Compound; Space group; System; Theory; Energy relative to the unstrained cell [meV/atom]; Mean in-plane stress, positive in tension [GPa]
MgZrN2; I41/amd; -2% biaxial strain in the (001) plane; MS-PBEl; 13.41; -9.269